DFT results

Within HSE06 + Boltzmann transport with a constant mean free path, CaF2-type PtGa2 (at the r2SCAN equilibrium geometry) (remark: the same calculation in r2SCAN missed its lab check) is found to have an apparent charge-carrier density from the modulus of the mean Hall constant at 295 K of 11.7 ×10²² cm⁻³ and a ratio of Hall mobility to mean free path (in nm) at 295 K of 0.659 cm²/Vs.

filled skutterudite LaPt4Ge12 (at the r2SCAN equilibrium geometry) was studied in HSE06 + Boltzmann transport with a constant mean free path (remark: the same calculation in r2SCAN missed its lab check), where its apparent charge-carrier density from the modulus of the mean Hall constant at 295 K equals 2.57 ×10²² cm⁻³ and its ratio of Hall mobility to mean free path (in nm) at 295 K equals 1.43 cm²/Vs.

Within LAK + Boltzmann transport with a constant mean free path, pyrite-type RhSe2 (space group Pa-3) (r2SCAN structure) (remark: the same calculation in r2SCAN missed its lab check) is found to have an apparent charge-carrier density from the modulus of the mean Hall constant at 295 K of 2.62 ×10²² cm⁻³ and a ratio of Hall mobility to mean free path (in nm) at 295 K of 1.99 cm²/Vs.

CaCu2Sn2 (space group C2/m) (r2SCAN structure, axes b < c < a) was studied in r²SCAN + Boltzmann transport with a constant mean free path (remark: this method missed its lab check), where its apparent charge-carrier density from the modulus of the mean Hall constant at 295 K equals 2.71 ×10²² cm⁻³ and its ratio of Hall mobility to mean free path (in nm) at 295 K equals 1.54 cm²/Vs.

Within r²SCAN + Boltzmann transport with a constant mean free path, ZrCo6Ge6 (space group P6/mmm, hexagonal) (at the r2SCAN equilibrium geometry) (remark: this method missed its lab check; the bands' parts of the mean Hall coefficient nearly cancel, so unequal scattering could change even its sign; so anisotropic that a polycrystal's value can lie far from the mean) is found to have an apparent charge-carrier density from the modulus of the mean Hall constant at 295 K of 2.85 ×10²² cm⁻³ and a ratio of Hall mobility to mean free path (in nm) at 295 K of 1.43 cm²/Vs.

Bi3Se4 (space group R-3m, rhombohedral) (at the r2SCAN equilibrium geometry) was studied in r²SCAN + Boltzmann transport with a constant mean free path (remark: this method missed its lab check; without dispersion, so weakly bound layers or chains may lie too far apart; so anisotropic that a polycrystal's value can lie far from the mean), where its apparent charge-carrier density from the modulus of the mean Hall constant at 295 K equals 1.11 ×10²² cm⁻³ and its ratio of Hall mobility to mean free path (in nm) at 295 K equals 1.68 cm²/Vs.

Within HSE06 + Boltzmann transport with a constant mean free path, Lu4Ni13C4 (space group Cmmm) (r2SCAN structure, axes c < a < b) (remark: the same calculation in r2SCAN missed its lab check) is found to have an apparent charge-carrier density from the modulus of the mean Hall constant at 295 K of 11.4 ×10²² cm⁻³ and a ratio of Hall mobility to mean free path (in nm) at 295 K of 0.201 cm²/Vs.

Within r²SCAN + Boltzmann transport with a constant mean free path, ordered PtCd0.5Zn0.5 (space group P4/mmm, tetragonal) (at the r2SCAN equilibrium geometry) (remark: this method missed its lab check) is found to have an apparent charge-carrier density from the modulus of the mean Hall constant at 295 K of 4.27 ×10²² cm⁻³ and a ratio of Hall mobility to mean free path (in nm) at 295 K of 1.26 cm²/Vs.

Within HSE06 + Boltzmann transport with a constant mean free path, Li (space group Fm-3m) (r2SCAN structure) (remark: the same calculation in r2SCAN missed its lab check) is found to have an apparent charge-carrier density from the modulus of the mean Hall constant at 295 K of 4.99 ×10²² cm⁻³ and a ratio of Hall mobility to mean free path (in nm) at 295 K of 1.30 cm²/Vs.

half-Heusler LiInSn (space group F-43m, cubic) (at the r2SCAN equilibrium geometry) was studied in HSE06 + Boltzmann transport with a constant mean free path (remark: the same calculation in r2SCAN missed its lab check; its Fermi surface is small, so slight doping could change this greatly), where its apparent charge-carrier density from the modulus of the mean Hall constant at 295 K equals 0.0297 ×10²² cm⁻³ and its ratio of Hall mobility to mean free path (in nm) at 295 K equals 4.14 cm²/Vs.

LaRuSi3 (space group I4mm, tetragonal) (at the r2SCAN equilibrium geometry) was studied in LAK + Boltzmann transport with a constant mean free path (remark: the same calculation in r2SCAN missed its lab check), where its apparent charge-carrier density from the modulus of the mean Hall constant at 295 K equals 4.25 ×10²² cm⁻³ and its ratio of Hall mobility to mean free path (in nm) at 295 K equals 0.866 cm²/Vs.

ZrGeSb (space group P4/nmm, tetragonal) (at the r2SCAN equilibrium geometry) was studied in r²SCAN + Boltzmann transport with a constant mean free path (remark: this method missed its lab check; so anisotropic that a polycrystal's value can lie far from the mean), where its apparent charge-carrier density from the modulus of the mean Hall constant at 295 K equals 1.78 ×10²² cm⁻³ and its ratio of Hall mobility to mean free path (in nm) at 295 K equals 1.89 cm²/Vs.

Within r²SCAN + SOC + Boltzmann transport with a constant mean free path, Nb2AlC MAX phase (at the r2SCAN equilibrium geometry) (remark: the same calculation in r2SCAN missed its lab check; so anisotropic that a polycrystal's value can lie far from the mean) is found to have an apparent charge-carrier density from the modulus of the mean Hall constant at 295 K of 2.45 ×10²² cm⁻³ and a ratio of Hall mobility to mean free path (in nm) at 295 K of 1.91 cm²/Vs.

Within r²SCAN + Boltzmann transport with a constant mean free path, CaNiGe2 (space group Cmcm, orthorhombic) (relaxed using the r2SCAN functional, c the shortest axis and b the longest) (remark: this method missed its lab check) is found to have an apparent charge-carrier density from the modulus of the mean Hall constant at 295 K of 4.93 ×10²² cm⁻³ and a ratio of Hall mobility to mean free path (in nm) at 295 K of 0.935 cm²/Vs.

Within r²SCAN + SOC + Boltzmann transport with a constant mean free path, Cu2HfIn (space group Fm-3m, cubic) (at the r2SCAN equilibrium geometry) (remark: the same calculation in r2SCAN missed its lab check) is found to have an apparent charge-carrier density from the modulus of the mean Hall constant at 295 K of 2.43 ×10²² cm⁻³ and a ratio of Hall mobility to mean free path (in nm) at 295 K of 2.05 cm²/Vs.

LuTe3 (space group Cmcm) (r2SCAN structure, axes a < c < b) was studied in HSE06 + Boltzmann transport with a constant mean free path (remark: the same calculation in r2SCAN missed its lab check; without dispersion, so weakly bound layers or chains may lie too far apart; so anisotropic that a polycrystal's value can lie far from the mean; numerically unsure, as it hardly conducts in one direction), where its apparent charge-carrier density from the modulus of the mean Hall constant at 295 K equals 1.92 ×10²² cm⁻³.